Simulation summary

According to OFR2, Mn at the Pd position (Mn_{Pd}) (4-fold site) in hexagonal Pd₆Ge₂S (P6̄2m) (Mn doping level: 16.7%) has a DOS near EF (about ±0.4 eV) of 0.360 states/eV per atom, a spin polarisation of the electronic states near the Fermi level of -8.74 %, a total magnetization of the cell of 2.034 Bohr magnetons and a max. atomic spin moment ms of 2.396 Bohr magnetons. According to PBEsol+U, As at the P position (As_{P}) (6-fold site) in orthorhombic LaCo₅P₃ (Cmcm) (1 of 12 replaced) has a DOS near EF (about ±0.4 eV) of 0.604 states/eV per atom. According to DFT-PBEsol, triclinic Ti₆RuSi₁₁ (P1) (dopants close together) has a DOS near EF (about ±0.4 eV) of 0.480 states/eV per atom. According to DFT-HSE06, Pd at the Nb position (Pd_{Nb}) in A15 niobium-tin (1 of 24 replaced) has an energy of substitution of -1.00 eV. At the PBE0 level, tetragonal FrRb₂TaTe₄ (I4̄2m) shows a calculated width of the largest electronic gap close to EF of 2.736 eV and a calculated energy separation between the highest filled and lowest empty states of 2.736 eV. According to SevenNet-0 (machine-learned potential), TiNi2Al (Fm-3m) has an atomic volume of 12.8 Å3/atom. According to MACE-MPA-0 (machine-learned potential), tetragonal ordered Hf₀.₈Zr₀.₂C (I4/m) has a lowest ω_opt(Γ) (< 0 if imaginary) of 148.1 1/cm. According to SCAN+rVV10, rhombohedral Zr₂VAl₃ (R3̄m) has a DOS near EF (about ±0.4 eV) of 0.830 states/eV per atom. At the DFT-r2SCAN level, the monoclinic Pd₃Au₂AgSn₆(1 0 0) surface (C2/m) (19.8 Å thick film) shows a mean nearest-neighbour distance of 2.738 Å, a film thickness measured between the outermost atomic centers of 19.02 Å and a smallest interatomic separation of 2.608 Å. According to DFT-r2SCAN, the neutral Nb vacancy (V_{Nb}) (next to 12 Fe and 4 Nb) in trigonal YNb₃Fe₈ (P3m1) (36-site supercell) has a mean outward displacement of first-shell atoms from the defect site of -0.047 Å and a maximum displacement of a host atom from its unrelaxed position of 0.320 Å. According to DFT-r2SCAN, Te at the S position (Te_{S}) (site 1 of 2) in monoclinic ordered CdS₀.₆Se₀.₄ (Cm) (1 of 9 replaced) has an energy of substitution of 0.68 eV. At the rVV10 level, a nanosheet of monoclinic Hf₄ZrS₈Te₂ (C2/m) (1 ML) shows a conduction band minimum below the vacuum level of 5.12 eV. At the DFT-r2SCAN level, TiCo4Cu (F-43m) (remark: doubtful) shows an atomic volume of 12.0 Å3/atom. At the DFT-PBEsol level, Hf4Zr2GaSb2 (Amm2) shows a formation energy from the elements of -0.62 eV atom⁻¹. According to r2SCAN+D3(BJ), a nanosheet of trigonal Hf₃S₅Te (P31m) (2-layer) (remark: doubtful) has an E_vac − E_VBM of 6.10 eV. Experiment gives undoped CuAlS2 (chalcopyrite, I-42d) a band gap of 3.5 eV (298 K). According to DFT-HSE06, Se at the Cu position (Se_{Cu}) in chalcopyrite copper aluminum disulfide (1 of 8 replaced) has a calculated width of the largest electronic gap close to EF of 2.498 eV and a calculated energy separation between the highest filled and lowest empty states of 0.000 eV. At the rev-vdW-DF2 level, HfVS2Te2 (P2/m) shows a magnetic moment of 0.20 Bohr magnetons per atom. At the DFT-r2SCAN level, a (110)-cut slab of TaNbCrRu (around 11 angstroms thick, outermost chromium swapped out for titanium) shows a WF of 4.49 eV. At the DFT-HSE06 level, the monoclinic Rb₄Au₂O(0 1 0) surface (C2/m) (6.5 Å thick film) shows a calculated minimum direct band gap of 2.036 eV. At the DFT-HSE06 level, the monoclinic FeBi₂HfO₆(0 1 0) surface (P2₁/c) (12.0 Å thick film) shows a conduction band minimum below the vacuum level of 2.76 eV. At the DFT-PBEsol level, a (010)-cut slab of CrRh₂ (~14 Å thick ({10-10} of the parent hexagonal lattice), outermost Rh replaced by Co) (remark: doubtful) shows a DOS near EF (about ±0.2 eV) of 1.131 states/eV per atom, a spin polarisation of the electronic states near the Fermi level of -12.64 % and a max. atomic spin moment ms of 1.544 Bohr magnetons. At the vdW-DF2 level, In at the Si position (In_{Si}) (site 2 of 3) in orthorhombic La₂TiIr₃Si₄ (C222) (1 of 12 replaced) shows a DOS near EF (about ±0.4 eV) of 0.719 states/eV per atom. According to DFT-PBEsol, the (11-20) surface of Pb2SnSTe2 (P-3m1) (4.4 Å film) has a surface energy per unit area of 0.25 J/m². At the DFT-HSE06 level, orthorhombic Zr₂Ru₃NiSi₃ (Amm2) shows a DOS near EF (about ±0.4 eV) of 0.412 states/eV per atom. At the PBEsol+DMFT level, orthorhombic trivanadium heptoxide (Pmmn) shows a max. long-lived d moment (PM state) of 0.962 Bohr magnetons and a max. instantaneous d moment of 1.659 Bohr magnetons. According to BEEF-vdW, the orthorhombic Ga₃N₂P(1 0 0) surface (Imm2) (8.5 Å thick film) has a conduction band minimum below the vacuum level of 4.26 eV. At the DFT-HSE06 level, Zr2PdGe2 (C2/m) shows a DOS near EF (about ±0.4 eV) of 0.373 states/eV per atom. At the DFT (LDA) level, the (010) surface of RhCoCuAl3 (Amm2) (10.4 Å film) shows a DOS near EF (about ±0.2 eV) of 0.514 states/eV per atom. According to DFT-PBEsol, the monoclinic Nb₂S(1 0 0) surface (C2/m) (13.6 Å thick film) has a WF of 4.01 eV. At the DFT-r2SCAN level, P at the N position (P_{N}) in monoclinic In₃Ga₃N₂As₄ (Cm) (1 of 6 replaced) shows a calculated energy separation between the highest filled and lowest empty states of 0.000 eV. At the DFT-PBEsol level, the cubic TaNbVW(1 1 0) surface (F4̄3m) (6.7 Å thick film) shows a surface energy per unit area of 2.81 J/m². At the PBEsol+D3 level, the trigonal Cs₂SiH₆(112̄0) surface (P3̄m1) (5.7 Å thick film) shows a calculated minimum direct band gap of 2.061 eV.